Crystal; System; Method; Remark; Removal energy (at the easiest site found, with any ligands taken from the surface) [eV]
Si(100)-(2×1), with one OH and one H on each dimer, and every OH on the same side of the row, after replacing 0.8 OH per nm² by Cl; removal of one surface atom as SiCl(g), 1.18 nm² cell; RPBE//r2SCAN+rVV10; "not checked against measurements; an upper bound"; 5.22
TiN(100) slab, initially bare, with Br surface coverage of 5.6 atoms per square nanometre; removal of one surface atom as TiBr4(g), surface area of 0.71 nm² per cell; RPBE//r2SCAN+rVV10; "not checked against measurements; an upper bound"; 3.00
Si0.5Ge0.5(100)-(2×1), one H per dimer atom, with 0.8 HF nm⁻² adsorbed; removal of one surface atom as SiHF(g), surface area of 1.23 nm² per cell; HSE06//r2SCAN+rVV10; "not checked against measurements; a rebuilt layer, which a real surface needn't reach; an upper bound; one random arrangement of the alloy"; 4.12
initially pristine wurtzite-phase ZnO (10-10) after 1 O → 2 F exchange at 0.7 O per nm²; removal of one surface atom as ZnF2(g), surface area of 1.34 nm² per cell; HSE06//r2SCAN+rVV10; "not checked against measurements; an upper bound"; 3.68
OH-terminated β-Ga2O3(010) (5.8 terminal and 5.8 bridging groups per nm²) with 0.7 HF adsorbed per nm²; removal of one surface atom as H2O(g), surface area of 1.37 nm² per cell; rev-vdW-DF2//r2SCAN+rVV10; "not checked against measurements; an upper bound"; 0.89
originally adsorbate-free Ge(100) with buckled dimer rows in p(2×2) order, with 6.3 HBr nm⁻² added by adsorption; removal of one surface atom as GeBr4(g), surface area of 1.28 nm² per cell; r2SCAN+rVV10; "not checked against measurements; a rebuilt layer, which a real surface needn't reach; an upper bound"; 3.74
initially bare Al(110), after adsorbing 8.9 S per nm²; removal of one surface atom as Al(g), 0.90 nm² cell; RPBE//r2SCAN+rVV10; "not checked against measurements; a rebuilt layer, which a real surface needn't reach; an upper bound"; 2.85
monolayer MoS2, after replacing 5.7 S per nm² by 2 O each; removal of one surface atom as SO2(g), 1.40 nm² cell; r2SCAN+rVV10; "not checked against measurements; a rebuilt layer, which a real surface needn't reach; an upper bound"; 1.87
m-HfO2(001) with 7.6 bridging OH nm⁻², after Br substitution of 5.7 OH nm⁻²; removal of one surface atom as HfBr4(g), surface area of 1.05 nm² per cell; rev-vdW-DF2//r2SCAN+rVV10; "not checked against measurements; an upper bound"; 3.31
clean Mo(100) surface after uptake of 7.6 F atoms/nm²; removal of one surface atom as MoF4(g), surface area of 0.79 nm² per cell; rev-vdW-DF2//r2SCAN+rVV10; "not checked against measurements; an upper bound; r2SCAN+rVV10's magnetism here may be an artefact"; 7.15
initially bare Cu(110), after adsorbing 11.2 O per nm²; removal of one surface atom as Cu(g), 0.72 nm² cell; r2SCAN+rVV10; "not checked against measurements; a rebuilt layer, which a real surface needn't reach; an upper bound; r2SCAN+rVV10's magnetism here may be an artefact"; 4.87
initially bare amorphous InGaZnO4, after replacing 1.7 O per nm² by 2 F each; removal of one surface atom as GaF3(g), 1.16 nm² cell; HSE06//r2SCAN+rVV10; "not checked against measurements; an upper bound; one patch of a glass that a learned potential made"; 4.25
β-Si3N4(0001) with 6.0 NH2 and 6.0 NH per nm², after replacing 6.0 NH2 per nm² by Cl; removal of one surface atom as SiCl4(g), surface area of 1.50 nm² per cell; rev-vdW-DF2//r2SCAN+rVV10; "not checked against measurements; an upper bound"; 7.71
clean Ru(0001) surface after uptake of 5.3 Br atoms/nm²; removal of one surface atom as RuBr4(g), surface area of 0.76 nm² per cell; r2SCAN+rVV10; "not checked against measurements; an upper bound"; 11.82
4H-SiC(0001), with one H on each top Si atom, after adsorbing 2.0 H per nm²; removal of one surface atom as SiH4(g), surface area of 0.98 nm² per cell; r2SCAN+rVV10; "not checked against measurements; a rebuilt layer, which a real surface needn't reach; an upper bound; on the hexagonally stacked one of this polytype's two terraces"; 5.67
InP(110) slab, initially bare, with F surface coverage of 10.9 atoms per square nanometre; removal of one surface atom as In(g), surface area of 1.47 nm² per cell; r2SCAN+rVV10; "not checked against measurements; a rebuilt layer, which a real surface needn't reach; an upper bound"; 5.19
fluorinated α-Al2O3(0001) with 15.3×10¹⁴ bridging F/cm², after adsorbing 0.7×10¹⁴ HF/cm²; removal of one surface atom as AlF3(g), surface area of 1.37 nm² per cell; HSE06//r2SCAN+rVV10; "not checked against measurements; an upper bound"; 2.98
clean Ir(100) surface after uptake of 20.4 H atoms/nm²; removal of one surface atom as Ir(g), surface area of 1.18 nm² per cell; RPBE//r2SCAN+rVV10; "not checked against measurements; an upper bound"; 7.49
initially clean bixbyite In2O3(111) after adsorption of 6.8 HCl/nm²; removal of one surface atom as InCl3(g), surface area of 1.78 nm² per cell; r2SCAN+rVV10; "not checked against measurements; a rebuilt layer, which a real surface needn't reach; an upper bound"; 2.19
F-capped α-cristobalite SiO2 (101) facet (4.9 F per nm² before adsorption) loaded with 3.7 adsorbed HF per nm²; removal of one surface atom as H2O(g), surface area of 1.63 nm² per cell; rev-vdW-DF2//r2SCAN+rVV10; "not checked against measurements; a rebuilt layer, which a real surface needn't reach; an upper bound"; 0.24
RuAl(110) slab, initially bare, with F surface coverage of 4.0 atoms per square nanometre; removal of one surface atom as AlF3(g), surface area of 1.00 nm² per cell; rev-vdW-DF2//r2SCAN+rVV10; "not checked against measurements; a rebuilt layer, which a real surface needn't reach; an upper bound; r2SCAN+rVV10's magnetism here may be an artefact"; 1.86